| Formula | Space group | Functional | Electronic DOS at the Fermi energy [per eV per atom] |
|---|---|---|---|
| Sr2MgPd3Zn4 | P-4m2 | DFT-r2SCAN | 0.43 |
| La<sub>4</sub>TaN<sub>5</sub> | I4, No. 79 | DFT-r2SCAN | 0.32 |
| Ag4Zn4Ga | I4/mmm | DFT-r2SCAN | 0.23 |
| CsCe<sub>2</sub>NiS<sub>5</sub> | Immm, No. 71 | DFT-r2SCAN | 0.85 |
| TbAgAs2 | Pnma | DFT-r2SCAN | 0.12 |
| Y2Ga5Al | I4/mmm | DFT-r2SCAN | 0.43 |
| LiMn<sub>3</sub>S<sub>6</sub> | C2/m, No. 12 | DFT-r2SCAN | 0.037 |
| Dy<sub>5</sub>Ge<sub>3</sub>C | P6<sub>3</sub>/mcm, No. 193 | DFT-r2SCAN | 0.73 |